DFT results

At the optB88-vdW//rev-vdW-DF2 level, C adatom on Ir(111) precovered with 5.8 O atoms per nm² (lateral cell area: 1.03 nm²) (remark: the same calculation in rev-vdW-DF2 missed its lab check on clean surfaces) shows an energy of formation from CH4(g) and H2(g) of 1.98 eV and a weakening of adsorption relative to the clean surface (positive if weaker) of 0.52 eV. According to r²SCAN on r²SCAN+rVV10 geometries, the reaction Ge-Ge + HF → Ge-F + H-Ge of one molecule with one Ge-Ge bond in amorphous GeSe (at one 2.55 Å bond picked as typical, with the attacked Ge bonded to 2 Se and 2 Ge, and the leaving Ge to 3 Se and 1 Ge at angles of 105°, 115° and 132° to the bond) (remark: barely checked against measurements; a learned potential made the glass; probably about 0.2 eV too low, to judge by coupled cluster on molecules) has an E_TS (vs. free gas + empty glass) of 1.40 eV and a transition-state energy above the molecule's lowest state beside the bond of 1.00 eV. According to HSE06 (partly with r²SCAN force constants) + T-matrix and Boltzmann transport, hydrogen replacing nitrogen in β-silicon nitride (H_N on the 2c site (3-fold axis), q = -2, relaxed to H_i beside V_N, phonon–carrier scattering neglected, 1e20 cm^-3, directional average) (remark: the same calculation in r2SCAN missed its lab check on dopants that give free carriers; the defect's scattering is probably a little low; this method makes the pure crystal's conductivity far too high; rough, as an atom is too loosely held to be harmonic) has a κ_L (300 K, defect IFC perturbation only) of 82.4 W/mK. At the transition-state theory with Eckart tunneling on r²SCAN-D4//ωB97X-D3(BJ) level, the gas-phase proton-transfer reaction GeH(OCH3)3 + CH3OH → Ge(OCH3)4 + H2 (remark: the same calculation in ωB97M-V missed its lab check on rates) shows a common logarithm of the high-pressure limiting rate coefficient in cm³ molecule⁻¹ s⁻¹ at 100 °C of -30.6, a common logarithm of the high-pressure limiting rate coefficient in cm³ molecule⁻¹ s⁻¹ at 200 °C of -27.4, a common logarithm of the high-pressure limiting rate coefficient in cm³ molecule⁻¹ s⁻¹ at 300 °C of -25.2 and a common logarithm of the high-pressure limiting rate coefficient in cm³ molecule⁻¹ s⁻¹ at 400 °C of -23.7. According to r²SCAN, Re migration by the vacancy mechanism in IrO2 (P42/mnm) (on Ir's site, paired with a vacancy of Ir) (remark: this method missed its lab check; a lower path may be missing) has an activation energy for diffusion with a frozen-in vacancy concentration of 4.28 eV. At the PBEsol at r²SCAN's lattice level, nitrogen replacing oxygen neighboring a missing lanthanum atom in hexagonal lanthanum oxide (P-3m1, No. 164) (charge +2, at a 4-fold site of O, C1 symmetry, local vibrational mode: the highest of 3, mainly a stretch of O-N) (remark: its lab check passed, but had no case like this) shows a harmonic wavenumber of 1322 1/cm. At the rev-vdW-DF2 level, the reaction SiH3CH2CHCH2* → CH2CHCH2* + SiH3* on Ni/Si-terminated NiSi(010) (axes b < a < c) (remark: not checked against measurements; a pose with a barely broken bond is lower) shows a reaction energy relative to isolated adsorbed species, without coadsorbate interactions of 0.35 eV. At the LAK on r²SCAN geometries level, an O atom (bonded to 1 In, 1 Ga and 2 Zn at 1.89 to 2.36 Å) in amorphous oxide with a metal composition of In:Ga:Zn = 1:3:6 (defect-free quenched configuration #6) (remark: such values missed their lab check; a learned potential made the glass) shows a NQCC C_Q for ¹⁷O of 3.14 MHz. According to vdW-DF2, pyridine on clean Ni(100) (non-dissociative adsorption, θ = 1.04 nm⁻²) has a shortest bond from adsorbate N to surface Ni of 1.99 angstrom. At the RPBE//r²SCAN+rVV10 level, the removal of one surface atom as CF2(g) on diamond(100)-(2×1), with one H on each dimer atom, after replacing 11.9 H per nm² by F (1.01 nm² cell) (remark: not checked against measurements; an upper bound) shows a lowest-energy removal cost among the sites examined, any ligands taken off the surface of 6.66 eV. According to PBEsol on rescaled r²SCAN geometries, Cl trapped at a vacancy of C in Ti2CN (I41/amd, No. 141) (6 Ti + 5 N + 7 C around Cl, one N displaced from its own site to a site of C, vacancy formation included, Cl reference Cl2(g), removed C reference pure C) (remark: not checked against measurements) has a solution energy E_sol excluding zero-point energy of 1.45 eV and a solution energy including r2SCAN zero-point energy of 1.50 eV. At the rev-vdW-DF2 level, Al(C2H5)2Cl adsorbate on Ni2Al3(10-11), Al-terminated shows a shortest bond from adsorbate Al to surface Al of 2.62 angstrom, a shortest Cl–Al bond length between adsorbate and surface of 2.34 angstrom, a r(Al–C) within the adsorbate of 1.99 angstrom, a longest C-C bond length in the adsorbate of 1.54 angstrom and a r(Al–Cl) within the adsorbate of 2.42 angstrom.